Simulation summary

Within r²SCAN ΔSCF, Hg_In in zinc-blende indium phosphide (charge -1, atom: P with 3 In at 2.53 Å and 1 Hg at 2.54 Å, 2.5 Å from the defect) (remark: such values missed their lab check, which had only other elements; one k-point can split like atoms by about 0.3 eV) is found to have a P 2p core-level shift (CLS) referenced to the ideal bulk crystal of -0.43 eV, an initial-state contribution to the P 2p core-level shift relative to the perfect crystal of -0.39 eV and a final-state contribution to the P 2p core-level shift relative to the perfect crystal of -0.04 eV.

The (V_P + H_i) complex in zinc-blende gallium phosphide (charge +2, atom: P with 4 Ga at 2.30 to 2.41 Å, 3.9 Å from the defect) was studied in PBEsol ΔSCF on r²SCAN geometries (remark: such values missed their lab check, which had only other elements; one k-point can split like atoms by about 0.3 eV), where its P 2p core-level shift (CLS) referenced to the ideal bulk crystal equals 0.69 eV.